[PBEsol] MnP-type CrP [Pnma], -0.75% biaxial strain in the (001) plane: longest distance from P to its first shell of neighbours = 2.529 Å, strain normal to the (001) plane = 0.493 %
[WC] TiWN2 [No. 123]: density of states within about 0.2 eV of the Fermi level = 0.503 states/eV per atom
[SevenNet-0 (machine-learned potential)] ZrNb7 [No. 10], under biaxial strain of -1.5% in the (100) plane: energy relative to the unstrained cell = 4.210 meV/atom, mean in-plane stress, positive in tension = -2.625 GPa
[LDA] In3GaTe4 [No. 97]: lowest optical phonon at the zone centre (negative if imaginary) = -44.70 cm⁻¹
[LDA] TiMo2N3 [No. 164] (remark: doubtful: it includes the strain energy of another functional's geometry): formation energy = -1.21 eV per atom
[PBEsol] ScAlN2 [No. 156], -3.6% strain along the [11-20] axis, no transverse cell relaxation: hole mass (harmonic mean over directions) = 3.893 m_e, energy relative to the unstrained cell = 14.42 meV/atom, uniaxial stress, positive in tension = -10.59 GPa
[HSE06@PBE] Ga2AlP3 [No. 119], biaxially strained by +2% in the (110) plane, cell otherwise fixed: calculated smallest direct gap = 2.513 eV
[r2SCAN] SnSi3Ge4 [No. 8], under biaxial strain of +0.75% in the (100) plane: volume = 23.4 Å³ per atom
[PET-OMat-S (machine-learned potential)] Al5P3As2 [I-4m2]: formation energy = -0.56 eV per atom
[PBE] Sn3GeSi2 [No. 156]: bulk modulus = 52 GPa
[SevenNet-l3i5 (machine-learned potential)] Os4GeSi3 [No. 146] (remark: without LO-TO splitting): highest zone-center phonon = 424 cm⁻¹
[r2SCAN] Ge2Sc2S2Te3 [No. 8], P = 3 GPa: electron effective mass = 0.52 electron masses